{"compound": "GeSb2Se2Te2", "space_group": "R-3m", "method": "GGA-PBEsol", "density of states within about 0.2 eV of the Fermi level [states/eV per atom]": 0.116, "shear modulus (Hill average) [GPa]": 33.78, "Young's modulus (Hill average) [GPa]": 84.52, "elastic constant C11 [GPa]": 97.39, "elastic constant C12 [GPa]": 21.66, "elastic constant C13 [GPa]": 46.83}
{"compound": "AsCaMg2N", "space_group": "P4/mmm", "method": "GGA-PBEsol", "bulk modulus [GPa]": 80}